When Rb3Bi3Te2SSe3 (Cm) is calculated with optB88-vdW, the theoretical band-gap energy is 1.0 eV.
When Au3NbS3Te (R3m) is calculated with MS1, the electron effective mass m* is 0.26 m₀.
When CrB-type VB (Cmcm) is calculated with HISS (remark: without LO-TO splitting), the maximum zone-center phonon frequency (no LO-TO splitting) is 811 cm⁻¹.
We ran r2SCAN+D3(BJ) on Cs2Na2HgSb2 (R-3m) and found that its cell volume per atom is 44 Å³ per atom.
When Ti2CuAl5 (P4/mmm) is calculated with WC, the density of states within about 0.2 eV of the Fermi energy is 0.950 states/eV per atom.
We ran DFT-PBEsol on Al4CO4 (Cmc21) (under uniaxial strain of +2% in the [010] direction, other dimensions fixed) and found that its min. optical phonon freq. at Γ (imag. as negative) is 149.9 cm⁻¹, its average ε∞ is 3.358 and its directionally averaged long-wavelength refractive index is 1.832. Experiment gives unstrained Al4CO4 (orthorhombic) a refractive index of 2.01 (at 589 nm, greatest principal value).
When Ni5Au (P4/mmm) is calculated with DFT (r2SCAN), the cell volume per atom is 12 Å³ per atom.
When CdSnAsSb (I212121) is calculated with DFT (r2SCAN), the VRH shear modulus G is 21.97 GPa, the E_VRH is 57.20 GPa, the Poisson's ratio from the Hill-averaged bulk and shear moduli is 0.302, the polycrystalline P-wave velocity is 3.712 km s⁻¹, the aggregate shear-wave velocity VS is 1.977 km s⁻¹ and the Debye temperature (elastic) is 208.0 K.